Calculated properties

rev-vdW-DF2 with spin-orbit coupling run on 4-layer stack of BN in Ab Ca Ab Ba stacking, sites lettered from the bottom, anions in capitals (remark: not checked against measurements) finished: average electrostatic potential at the atoms of layer 2 relative to those of layer 1 (layers numbered from the bottom) = -103.0 mV, average electrostatic potential at the atoms of layer 3 relative to those of layer 2 (layers numbered from the bottom) = 134.0 mV, average electrostatic potential at the atoms of layer 4 relative to those of layer 3 (layers numbered from the bottom) = -24.1 mV
optB86b-vdW run on 5-layer MoS2 slab with the stacking sequence AbA-BaB-AcA-CbC-BcB, sites lettered from the bottom, anions in capitals (remark: not checked against measurements) finished: average electrostatic potential at the atoms of layer 2 relative to those of layer 1 (layers numbered from the bottom) = 7.9 mV, average electrostatic potential at the atoms of layer 3 relative to those of layer 2 (layers numbered from the bottom) = -57.8 mV, average electrostatic potential at the atoms of layer 4 relative to those of layer 3 (layers numbered from the bottom) = -59.3 mV, average electrostatic potential at the atoms of layer 5 relative to those of layer 4 (layers numbered from the bottom) = -9.1 mV
HSE06 on r2SCAN+rVV10 geometries run on 5-layer stack of WSe2 in AbA BcB AbA BaB CbC stacking, sites lettered from the bottom, anions in capitals (remark: not checked against measurements) finished: average electrostatic potential at the atoms of layer 2 relative to those of layer 1 (layers numbered from the bottom) = -35.9 mV, average electrostatic potential at the atoms of layer 3 relative to those of layer 2 (layers numbered from the bottom) = 44.2 mV, average electrostatic potential at the atoms of layer 4 relative to those of layer 3 (layers numbered from the bottom) = 0.9 mV, average electrostatic potential at the atoms of layer 5 relative to those of layer 4 (layers numbered from the bottom) = 36.5 mV
rev-vdW-DF2 with spin-orbit coupling run on AbA/CaC/AbA-stacked 3-layer WS2, sites lettered from the bottom, anions in capitals (remark: not checked against measurements) finished: average electrostatic potential at the atoms of layer 2 relative to those of layer 1 (layers numbered from the bottom) = 67.8 mV, average electrostatic potential at the atoms of layer 3 relative to those of layer 2 (layers numbered from the bottom) = -67.8 mV